DFT results

| Compound | Symmetry | Functional | Diffusion Monte Carlo correction to the cohesive energy [eV/atom] |
|---|---|---|---|
| rock-salt BaS | Fm-3m | diffusion Monte Carlo on cohesion (with LDA's fixed nodes, against r²SCAN) | -0.03 |
| ZrP2S6 | C2/m | diffusion Monte Carlo on cohesion (with LDA's fixed nodes, against r²SCAN+rVV10) | -0.20 |
| hexagonal KSrBe2(BO3)2F | No. 176 | diffusion Monte Carlo on cohesion (with LDA's fixed nodes, against r²SCAN) | -0.12 |
| ScTeI | Pmmn | diffusion Monte Carlo on cohesion (with LDA's fixed nodes, against r²SCAN+rVV10) | -0.19 |
| YMgPTe | Pnma | diffusion Monte Carlo on cohesion (with LDA's fixed nodes, against r²SCAN+rVV10) | -0.07 |
| Na2CBr | Immm | diffusion Monte Carlo on cohesion (with LDA's fixed nodes, against r²SCAN) | 0.07 |
| trigonal BaSb2O6 | No. 162 | diffusion Monte Carlo on cohesion (with LDA's fixed nodes, against r²SCAN+rVV10) | -0.01 |
| trigonal Rb3Sb2I6Br3 | No. 164 | diffusion Monte Carlo on cohesion (with LDA's fixed nodes, against r²SCAN+rVV10) | -0.12 |
| cubic antiperovskite Mg3PN | - | diffusion Monte Carlo on cohesion (with LDA's fixed nodes, against r²SCAN) | -0.17 |
| Ca2ZrS4 | Cmmm | diffusion Monte Carlo on cohesion (with LDA's fixed nodes, against r²SCAN+rVV10) | -0.30 |
| hexagonal LiBe3AlC2H2 | No. 186 | diffusion Monte Carlo on cohesion (with LDA's fixed nodes, against r²SCAN) | -0.13 |
| orthorhombic Li4AsN3 | No. 73 | diffusion Monte Carlo on cohesion (with LDA's fixed nodes, against r²SCAN) | 0.09 |